First-principles data

- AlGaZnSe₂TeS (P1): DFT-r2SCAN (remark: doubtful) electron band mass 0.25 m₀
- C₈H₁₄O₆Se₂ (P1̄): r2SCAN+D3(BJ)-ATM (remark: doubtful) electron band mass 1.62 m₀
- Ta₂CaK₂O₇ (I4/mmm): HLE17 electron band mass 0.50 m₀
- Au3NbS2Se2 (Cmm2): DFT-PBEsol electron band mass 0.21 m₀
- Kr (krypton) (Fm3̄m), (111) biaxial strain, ε∥ = +3%, ε⊥ = 0: HSE06+D3 electron band mass 0.54 m₀; vs measured: unstrained Kr (solid, Fm-3m): electron mass = 0.5 m_e (from Wannier series of methyl iodide impurity, impurity absorption spectra)
- BiCs₄PO₅ (Cm): DFT-PBEsol electron band mass 1.00 m₀
- PtC₂O₄ (P2₁/c): DFT-PBEsol (remark: doubtful) electron band mass 1.59 m₀
- C₄Cl₃CoO₄Si (R3): HSE06+D3 (remark: doubtful) electron band mass 7.69 m₀
- MoNb₂O₈ (Cmm2), under 5 GPa pressure: GLLB-SC (remark: doubtful: the result may have an error that comes from the set-up or the analysis) electron band mass 2.52 m₀
- Ba₄PBiS (I4mm): DFT-r2SCAN electron band mass 0.33 m₀
- β-acetonitrile (MeCN) (Cmc2₁): r2SCAN+D3(BJ) electron band mass 1.20 m₀
- BeMg2Zn2SeTe4 (Cm): optPBE-vdW electron band mass 0.19 m₀
- In3Al2PSb4 (C2), -3% biaxial strain in the (001) plane: DFT-HSE06 (remark: doubtful: two programs disagree under PBEsol) electron band mass 0.16 m₀
- Bi₂SO₅ (P1): DFT-HSE06 electron band mass 0.74 m₀
- CaAg₂SiSSe₃ (Cm): DFT (LDA) electron band mass 0.18 m₀
- C₆H₁₈Si₂Te (C2/c): r2SCAN+rVV10 electron band mass 0.74 m₀
- C₄MnNS₅ (C2/c), under 2 GPa pressure: DFT-HSE06 electron band mass 1.98 m₀
- C4H5NO3 (P212121), at 2 GPa: r2SCAN+rVV10 (remark: doubtful) electron band mass 5.71 m₀
- Ca4Bi2O (I4/mmm), +1.5% biaxial strain in the (100) plane: DFT-r2SCAN electron band mass 0.24 m₀
- CdSnCl6 (R-3): DFT-r2SCAN electron band mass 0.51 m₀
- Be4CdTe5 (P3m1): DFT-r2SCAN electron band mass 0.66 m₀
- Ag2MgSiO4 (I-4), at 4 GPa: WC electron band mass 0.36 m₀
- CHN₅O₃ (Cc), under uniaxial strain of -1.6% in the [001] direction: r2SCAN+rVV10 (remark: doubtful) electron band mass 7.38 m₀
- RbSbF₄ (C2): mTASK electron band mass 1.59 m₀